First-principles data

Calculations on a (001) slab of Au3Cd2 in C2/m (4.7 Å thick film) with DFT (PBE) (remark: doubtful: the k-mesh, or the interpolation on it, may be too coarse) yield a N(E) within ~0.2 eV of E_F of 0.263 states/eV per atom. With DFT (PBE), we obtain for the (010) surface of MoGeSi in P21/m (6.8 Å film) a N(E) within ~0.2 eV of E_F of 0.369 states/eV per atom. Calculations on a (100) slab of rutile-type iridium oxide (9.1 Å thick film) with DFT (PBE) yield a N(E) within ~0.2 eV of E_F of 0.782 states/eV per atom. Calculations on a (100) film of LiBeAs (about 9 Å thick (on the ordered crystal's own axes), with In for the outermost Li) with DFT (PBE) yield a N(E) within ~0.2 eV of E_F of 0.173 states/eV per atom. With WC, we obtain for a (100) slab of epsilon-dititanium nitride (12.4 Å thick film) a N(E) within ~0.2 eV of E_F of 0.881 states/eV per atom. Calculations on the (110) surface of MnFe in P4/mmm (8.6 Å film) with DFT-LDA (remark: doubtful) yield a N(E) within ~0.2 eV of E_F of 1.734 states/eV per atom. With revPBE, we obtain for a (010) slab of Ca2PdCd in Amm2 (8.3 Å thick film) a N(E) within ~0.2 eV of E_F of 0.591 states/eV per atom. Calculations on a (111) slab of L12 PtNi3 (4.2 Å thick film) with DFT (PBE) yield a N(E) within ~0.2 eV of E_F of 1.797 states/eV per atom, an electron spin polarization in an energy window around E_F of -77.93 % and a maximum local spin moment of 0.795 μ_B. With DFT (r2SCAN), we obtain for a (110) slab of TaVRu2 in P4/mmm (8.3 Å thick film) a N(E) within ~0.2 eV of E_F of 1.019 states/eV per atom. Calculations on a (100) slab of TaNbN2 in Imm2 (8.7 Å thick film) with DFT (PBE) yield a N(E) within ~0.2 eV of E_F of 0.515 states/eV per atom. With DFT-LDA, we obtain for a (010) slab of Pt2GeSi in P2_1/m (3.7 Å thick film) a N(E) within ~0.2 eV of E_F of 0.594 states/eV per atom. With BLYP, we obtain for a (11-20) slab of hcp silver (5.7 Å thick film) a N(E) within ~0.2 eV of E_F of 0.381 states/eV per atom. With DFT-LDA, we obtain for a (110) slab of molybdenum mononitride (MoN) in I4/mmm (8.0 Å thick film) a N(E) within ~0.2 eV of E_F of 0.490 states/eV per atom. With optB88-vdW, we obtain for the (11-20) surface of TiTaCAl in R3m (7.7 Å film) a N(E) within ~0.2 eV of E_F of 0.622 states/eV per atom. Calculations on L12 LiAl3 with DFT (r2SCAN) yield a N(E) within ~0.2 eV of E_F of 0.292 states/eV per atom and an avg. Fermi velocity v_F of 12.58 10⁵ m/s. With DFT (PBE), we obtain for the (010) surface of HfZr2TiN2 in Amm2 (11.5 Å film) a N(E) within ~0.2 eV of E_F of 0.805 states/eV per atom. With DFT (PBE), we obtain for the (010) surface of PtNiSi2 in Pmc21 (5.8 Å film) a N(E) within ~0.2 eV of E_F of 0.630 states/eV per atom. Calculations on a freestanding sheet of PtSeTe in P3m1 (2L) with PBE+D3(BJ) (remark: doubtful) yield a N(E) within ~0.2 eV of E_F of 0.228 states/eV per atom. With PBE+D3(BJ), we obtain for a sheet of HfVS4 in C2/m (2 layers) a N(E) within ~0.2 eV of E_F of 0.441 states/eV per atom, an electron spin polarization in an energy window around E_F of 89.22 % and a maximum local spin moment of 0.931 μ_B. With DFT-LDA, we obtain for a (11-20) slab of HfNbCN in R3m (6.3 Å thick film) (remark: doubtful) a N(E) within ~0.2 eV of E_F of 0.426 states/eV per atom. With vdW-DF-cx, we obtain for GeSSe in P2_1/m (remark: doubtful) a N(E) within ~0.2 eV of E_F of 0.105 states/eV per atom. Calculations on a (10-10) slab of hafnium monosilicide (HfSi) in P6_3/mmc (12.9 Å thick film) with DFT (PBE) yield a N(E) within ~0.2 eV of E_F of 0.267 states/eV per atom. Calculations on a (100) slab of Ge5C in Imm2 (5.7 Å thick film) with DFT (PBE) yield a N(E) within ~0.2 eV of E_F of 0.406 states/eV per atom. With DFT (PBEsol), we obtain for a (11-20) slab of AlCu in P-6m2 (5.6 Å thick film) a N(E) within ~0.2 eV of E_F of 0.422 states/eV per atom. Calculations on WTiC2 in R-3m with DFT (PBEsol) yield a N(E) within ~0.2 eV of E_F of 0.319 states/eV per atom and an avg. Fermi velocity v_F of 5.865 10⁵ m/s. Calculations on a sheet of MoReS4 in Pmma (2 layers) with rev-vdW-DF2 yield a N(E) within ~0.2 eV of E_F of 0.502 states/eV per atom. Calculations on FeB-type titanium monosilicide with WC yield a N(E) within ~0.2 eV of E_F of 0.298 states/eV per atom. Calculations on Ni2GeSi in Pmc2_1 with revPBE yield a N(E) within ~0.2 eV of E_F of 0.281 states/eV per atom. Calculations on a (010) slab of TaW2Mo in Cmm2 (9.0 Å thick film) with DFT-LDA yield a N(E) within ~0.2 eV of E_F of 0.717 states/eV per atom. Calculations on the (010) surface of PtNiCu2 in Cm (4.0 Å film) with DFT (PBEsol) yield a N(E) within ~0.2 eV of E_F of 0.929 states/eV per atom and a maximum local spin moment of 0.699 μ_B. Calculations on a (100) slab of ScTaB2 in Pmn2_1 (4.7 Å thick film) with DFT (PBEsol) yield a N(E) within ~0.2 eV of E_F of 0.557 states/eV per atom. Calculations on the (11-20) surface of Mn2SbBi in P-6m2 (4.2 Å film) with DFT (PBE) yield a N(E) within ~0.2 eV of E_F of 0.699 states/eV per atom, an electron spin polarization in an energy window around E_F of 7.33 % and a maximum local spin moment of 3.339 μ_B.